compound, case, functional, remark, lattice thermal conductivity κL at 300 K including only the force-constant perturbation of the defect [W/(m·K)]
4H-SiC, "Ga_Si defect, 4H polytype, hexagonal (h) Si site, charge -1, no free-carrier scattering, 1e20 defects/cm³, averaged over directions", r²SCAN + T-matrix and Boltzmann transport, this method missed its lab check on dopants that give free carriers; the defect's scattering is probably a little low, 368